DFT results

With r2SCAN, we obtain for Cs2LiAgF6 in P-3m1, no. 164 (remark: the magnetic order is undecided) a magnetization M of 0.20 μ_B/atom.
With r²SCAN+U, we obtain for CsFe2F6 in Imma a calculated Eg^dir of 0.76 eV.
Calculations on Sr2Pd3O4Cl2 in I4/mmm with r2SCAN yield an atomic volume of 19.0 Å^3/atom.
With r²SCAN+rVV10, we obtain for lithium dichromate in C2, no. 5 a magnetization M of 0.00 μ_B/atom.
Calculations on MgSn2F6 in Pmn21, no. 31 with HSE06 yield a calculated band-gap energy of 5.36 eV.
With PBEsol+DMFT at 600 K, we obtain for FeTiSiO5 in C2/c (double counting: following, kelvin: 600) a smaller of the magnetic-ion shares of the valence and conduction band edge states in DMFT, taken as 0 when no gap exists or a wide band sets it of 2 %.
With r2SCAN, we obtain for V3NiSb4 in Cmcm an atomic volume of 20.1 Å^3/atom.
With HSE06, we obtain for Li7Ag5S6 in P1, no. 1 a calculated Eg^dir of 2.97 eV.
With r2SCAN, we obtain for BaCu2Sb2 in I4/mmm a mass density of 6.96 g/cm3, an energy above the convex hull of competing phases of 33 meV per atom, a cohesive energy of the solid of 3.50 eV per atom and a density of states at the Fermi energy of 0.35 per eV per atom.
With r2SCAN, we obtain for Mn2Co4BeZn in P4/mmm an atomic volume of 10.9 Å^3/atom.
Calculations on K2Zr2O5 in C2/c, no. 15 with r2SCAN yield a formation energy of -3.06 eV per atom.
Calculations on protactinium diantimonide in P4/nmm, no. 129 with r2SCAN yield an atomic volume of 27.4 Å^3/atom.